DFT results

Q: What does DFT (r2SCAN) give for BaPbCl4 [P4/mmm]?
A: The Debye temperature from elastic constants is 178.4 K.

Task: estimate the DFT (r2SCAN) result for W2Ru5Al [Amm2].
Answer: Debye temperature from elastic constants 379.2 K

Q: What does DFT (r2SCAN) give for rhombohedral BiCl6Sc [R-3]?
A: The Debye temperature from elastic constants is 234.8 K.

Task: estimate the DFT (r2SCAN) result for orthorhombic B4CrMgMn2 [Pmmm].
Answer: Debye temperature from elastic constants 858.8 K

Task: estimate the AM05 result for tetragonal ordered Ba0.25Sr0.75S [P4/mmm].
Answer: Debye temperature from elastic constants 308.8 K

Q: What does SevenNet-l3i5 (machine-learned potential) give for tetragonal IrMnPt6 [I4/mmm]?
A: The Debye temperature from elastic constants is 270.3 K.

Q: What does DFT (PBEsol) give for rhombohedral As2CdNa4 [R-3m]?
A: The Debye temperature from elastic constants is 208.3 K.

Task: estimate the PET-OMat-S (machine-learned potential) result for In2Al3P4Sb [Imm2].
Answer: Debye temperature from elastic constants 350.6 K

Q: What does PET-OMAD-S (machine-learned potential) give for hexagonal Pd2YZn [P6_3/mmc]?
A: The Debye temperature from elastic constants is 273.7 K.

Q: What does DFT (PBEsol) give for tetragonal FeH4Na2 [I4/mmm] (remark: doubtful)?
A: The Debye temperature from elastic constants is 557.0 K.

Task: estimate the DFT (r2SCAN) result for monoclinic Hf2NiSi2 [C2/m].
Answer: Debye temperature from elastic constants 399.0 K

Task: estimate the Stillinger-Weber (force field) result for Zn3Hg5Se4Te4 [P3m1] (Cm order with 50% unlike pairs).
Answer: Debye temperature from elastic constants 180.6 K

Q: What does DFT (PBEsol) give for monoclinic Br4Cl2KLiTe [C2]?
A: The Debye temperature from elastic constants is 130.6 K.

Q: What does DFT (PBEsol) give for rhombohedral Au3S3TaTe [R3m]?
A: The Debye temperature from elastic constants is 178.0 K.

Q: What does DFT (PBEsol) give for rhombohedral BaFeLa2 [R-3m]?
A: The Debye temperature from elastic constants is 122.3 K.

Task: estimate the PET-OMat-S (machine-learned potential) result for In5P3As2 [C2].
Answer: Debye temperature from elastic constants 269.1 K

Task: estimate the DFT (r2SCAN) result for monoclinic I3LuO9 [P2_1/c] (fixed EuI3O9 cell).
Answer: Debye temperature from elastic constants 269.4 K

Task: estimate the DFT (r2SCAN) result for KIrSe2 [R-3m].
Answer: Debye temperature from elastic constants 263.5 K

Task: estimate the DFT (PBEsol) result for rhombohedral Lu6O12Te [R-3] (fixed Bi6TeO12 cell).
Answer: Debye temperature from elastic constants 319.2 K

Task: estimate the hybrid DFT (HSE06) result for orthorhombic BaCdGa2Zn [Imm2] (fixed BaZnInGa2 cell).
Answer: Debye temperature from elastic constants 256.4 K

Task: estimate the DFT (r2SCAN) result for orthorhombic Hf3Nb3Pt2 [Pmm2] (fixed Ta3Nb3Pt2 cell).
Answer: Debye temperature from elastic constants 347.0 K

Q: What does DFT (PBEsol) give for monoclinic Al2Cd4Sr3 [C2/m]?
A: The Debye temperature from elastic constants is 228.8 K.

Q: What does DFT (r2SCAN) give for orthorhombic AlCu2Sc2 [Immm]?
A: The Debye temperature from elastic constants is 341.0 K.

Q: What does DFT (LDA) give for NiAs-type niobium monosulfide [P6_3/mmc] (NiAs-type input structure)?
A: The Debye temperature from elastic constants is 543.5 K.